DFT results

[DFT (PBEsol)] aluminum arsenide AlAs, Zn interstitial (Zn_i), charge +2: nearest-neighbor Zn–As distance (4 As atoms) = 2.50 angstrom, k_stretch(Zn–As) for the 4 nearest As atoms = 3.3 eV/Å², nearest-neighbor Zn–Al distance (6 Al atoms) = 2.93 angstrom, k_stretch(Zn–Al) for the 6 nearest Al atoms = 1.4 eV/Å²
[DFT (r2SCAN)] W on Ga's site with added H near the interface of amorphous HfO2 on amorphous InGa3Zn2O8, 5.8 Å into the amorphous InGa3Zn2O8 from interface 1 (remark: one site in one model; one charge is only metastable; the glass itself may hold the carrier; includes a wider rearrangement of the stack; the same calculation in HSE06 missed its lab check): +4/+3 trap level above the valence band edge of amorphous InGa3Zn2O8 = 1.97 eV
[HSE06 + one-dimensional multiphonon theory] monoclinic HfO2 (P21/c), Te on O's site, on the O site with 3 Hf neighbours at a mean 2.08 Å, net spin 0 μB at charge +2 and 1 μB at charge +1 (remark: it has rearranged away from the named sites; one charge is never the lowest (negative U); the host also self-traps holes; depends on where the coupling is taken; such values missed their lab check badly, and real capture can be far faster): direct non-radiative multiphonon capture cross-section for holes at 300 K, defect initially in charge state +1 = 7e-23 cm², direct non-radiative multiphonon capture cross-section for holes at 450 K, defect initially in charge state +1 = 1.8e-21 cm², nonradiative hole capture coefficient at 300 K, direct multiphonon emission, for a centre initially in charge state +1 = 4.6e-16 cm³/s, Ea(σp) near 300 K, q = +1 before capture = 0.20 eV
[HSE06 at r2SCAN's lattice] α-quartz SiO2 (P3_221, no. 154), Ge-H pair (Ge_Si–H_i), charge -1, C1 symmetry, local vibrational mode: the 2nd highest of 2, a bend or wag of H across its bond to O, in a phonon gap (remark: its lab check passed, but had no case like this; the structure may be metastable in r2SCAN): harmonic frequency = 973 1/cm
[transition-state theory on HSE06-D3(BJ)//r2SCAN+rVV10] amorphous WO3 with 4.1 OH per nm² (a model of tungsten's native oxide), reaction [C4H12NSi]H* + Ru(EtCp)2 → [C4H12NSi]Ru(EtCp)* + EtCpH (Ru(EtCp)2 = bis(ethylcyclopentadienyl)ruthenium) at a full inhibitor layer of bis(dimethylamino)dimethylsilane (bound by SiMe2(NMe2)2 + 2 H* → SiC4H13N* + C2H7N; 2.0 per nm²), less one molecule per cell,, 1.46 nm² cell, gas at 10 Pa (remark: not checked against measurements; one patch of a glass that a learned potential made; with estimated vibrations): log10 k_fwd (k_fwd in s⁻¹, adsorbed reactant) at 250 °C = -23.0
[LAK + Boltzmann transport with a constant mean free path] Nb2CAs MAX phase, r2SCAN structure (remark: the same calculation in r2SCAN missed its lab check): nH(295 K) from the magnitude of the mean Hall coefficient = 7.14 ×10²² cm⁻³, Hall mobility per nanometre of carrier mean free path (T = 295 K) = 0.685 cm²/Vs
[hybrid DFT (HSE06)] cubic Sc2O3 (Ia-3), W on Sc's site, on the 8a site with 6 O neighbours at a mean 2.12 Å: minimum W–O interatomic distance in charge state +3 = 1.92 angstrom, distance of the W atom from the lattice site, charge +3 = 0.00 angstrom, minimum W–O interatomic distance in charge state +2 = 1.98 angstrom, distance of the W atom from the lattice site, charge +2 = 0.00 angstrom, minimum W–O interatomic distance in charge state +1 = 2.03 angstrom, distance of the W atom from the lattice site, charge +1 = 0.00 angstrom
[TASK] interstitial-type H defect near the boundary of non-crystalline HfO2 on non-crystalline SiO2, 2.3 Å into the amorphous SiO2 from interface 2, bonded to 1 O at charge +1, bonded to 1 Si at charge -1 (remark: one site in one model; not converged with the cell's size; its depth differs with its charge; the same calculation in HSE06 missed its lab check): +1/-1 trap level above the valence band edge of amorphous HfO2 = 2.99 eV
[ωB97M-V//PBE0-D3(BJ)] gas-phase reaction SiCl2(NMe2)2 → SiCl(NMe2)2 + Cl: bond strength as the dissociation enthalpy at T = 298 K = 489.3 kJ mol⁻¹, Gibbs energy change on reaction at 298 K and 1 bar = 445 kJ mol⁻¹, Gibbs energy change on reaction at 500 K and 1 bar = 414 kJ mol⁻¹, Gibbs energy change on reaction at 700 K and 1 bar = 383 kJ mol⁻¹
[r2SCAN+rVV10] AlMe3 adsorbed on bare Mo(110), coverage 0.89 per nm², intact (remark: this method missed its lab check; at best metastable, as a reacted form is lower in r2SCAN+rVV10): adsorption energy relative to ½ Al2Me6 = -1.59 eV
[rev-vdW-DF2] Si in place of one Ti atom 4.5 Å below the Ti(0001) surface (remark: magnetic, but relaxed without spin): height of the silicon atom over the uppermost atoms of the pristine surface = -4.53 angstrom, distance of Si from the ideal lattice position = 0.00 angstrom, minimum Si–Ti interatomic distance = 2.76 angstrom, net Bader charge of Si = -1.77 e, maximum displacement of the host atoms = 0.24 angstrom
[HSE06 (relaxed in HSE06)] V_O-2H complex in a-Ga2O3 (remark: a learned potential made the glass; not checked against measurements; the RPA puts such levels lower in energy): transition energy E(+2/0), standard deviation over sites = 0.08 eV, σ of ε(+2/0) over sites, after any downhill hop at each charge = 0.12 eV